First-principles data

- hcp Cd, cell and coordinates from the r²SCAN meta-GGA: HSE06 ballistic conductance per area (across the (0001) plane) 0.587 ×10¹⁵ S/m², ballistic conductance per area (across the (10-10) plane) 0.573 ×10¹⁵ S/m², ballistic conductance per area (across the (11-20) plane) 0.617 ×10¹⁵ S/m², ballistic conductance per area (across the (10-11) plane) 0.603 ×10¹⁵ S/m²
- atomic Cl adsorbed on W(110), with half a layer of O in threefold hollows (2×1), coverage 0.88 per nm²: RPBE (remark: not checked against measurements) adsorption energy (negative if bound) -3.21 eV, adsorption energy (against half a free Cl2 molecule) -1.92 eV